DFT results

Ni5Ge3 in No. 15, temperature: 1600; PET-MAD, by heating in classical dynamics; temperature of its mean structure's first change of symmetry in dynamics under a universal potential: 150 K